We ran r²SCAN+SOC on a neutral vacant Pt site (Va_{Pt}) in Al2Cu2PtIrTi2 (P-4m2) (vs. pure elements, 32 atoms/cell) (remark: doubtful: it includes the strain energy of another functional's geometry) and found that its E_form is 3.52 eV. We ran PET-OMat-S (machine-learned potential) on a neutral S interstitial in Pd3AgS4 (P42/m) (32-atom cell, from the pure elements) and found that its E_form is 1.49 eV. We ran r2SCAN on a neutral vacant Ta site (Va_{Ta}) in Zn2RhTa (P4mm) (vs. pure elements, 32 atoms/cell) and found that its E_form is 2.11 eV. We ran r2SCAN on a neutral native Hf interstitial (Hf_{i}) in Nb5HfC4 (P-1) (vs. pure elements, 30 atoms/cell) (remark: doubtful: a label or description may not fit the structure that was computed) and found that its E_form is 4.94 eV. When a neutral native Al interstitial (Al_{i}) in Al3Nb2Hf4C3 (C2/c) (vs. pure elements, 24 atoms/cell) is calculated with PBEsol (remark: doubtful), the E_form is 1.07 eV. We ran HSE06 on neutral In on the Al site (In_{Al}) (site 2 of 3) in Al4In3AuBa2 (P-4m2) (vs. pure elements, 30 atoms/cell) (remark: doubtful: it includes the strain energy of another functional's geometry) and found that its E_form is -0.22 eV. We ran PBEsol on a neutral vacant Ni site (Va_{Ni}) (site 1 of 4) in Au3Ni8Sc (R3m) (vs. pure elements, 36 atoms/cell) and found that its E_form is 0.79 eV. We ran PBEsol on a neutral O interstitial in ScAl5N6 (P31m) (36-atom cell, from the pure elements) and found that its E_form is 0.72 eV. When a neutral vacant Ge site (Va_{Ge}) (site 2 of 4) in ordered GeS0.25Se0.75 (Pc) (vs. pure elements, 32 atoms/cell) is calculated with optB86b-vdW (remark: doubtful: it includes the strain energy of another functional's geometry), the E_form is 1.45 eV. We ran PBEsol on neutral Pt on the Ga site (Pt_{Ga}) in GaPtIrMn (I-4m2) (vs. pure elements, 32 atoms/cell) and found that its E_form is 0.95 eV. We ran SevenNet-0 (machine-learned potential) on a neutral vacant Y site (Va_{Y}) (site 1 of 2) in Pd12VY3 (P4/mmm) (vs. pure elements, 32 atoms/cell) and found that its E_form is 4.48 eV. We ran SevenNet-0 (machine-learned potential) on neutral interstitial B (B_{i}) in GaPt5Mg (P4/mmm) (vs. pure elements, 28 atoms/cell) and found that its E_form is -0.22 eV.